DFT results

Calculations on monoclinic Cu2CdSiSSe3 in No. 8 (+0.8% uniaxial strain parallel to [100]) with HSE06 hybrid DFT (remark: without LO-TO splitting) yield a highest optical phonon frequency at Γ of 475 1/cm.
With r²SCAN+rVV10, we obtain for trigonal Sn3S4Te2 in No. 164 (remark: without LO-TO splitting) a highest optical phonon frequency at Γ of 322 1/cm.